BaGa2GeMn [P2/m, #10], Cd substituting for Ga, 1 of 12 replaced by HSE => substitution energy 0.59 eV
VW2Si6 [C222], (001) surface, 6.4 Å film by r²SCAN+SOC => work function Φ 4.29 eV